{"compound": "Co4Ni3Ag", "space_group": "P-4m2", "system": "Al substituting for Co (site 3 of 3), 1 in 16", "method": "r2SCAN meta-GGA", "density of states within about 0.4 eV of the Fermi level [states/eV per atom]": 0.896, "spin polarisation near the Fermi level [%]": -67.02, "net spin moment of the cell [μB]": 34.51, "largest spin moment on one atom [μB]": 2.001}
{"compound": "TiHfTaSe6", "space_group": "P3m1", "system": "neutral selenium-site vacancy (site 4 of 6), supercell size: 36 atoms", "method": "HSE06+D3(BJ)", "density of states within about 0.4 eV of the Fermi level [states/eV per atom]": 0.171}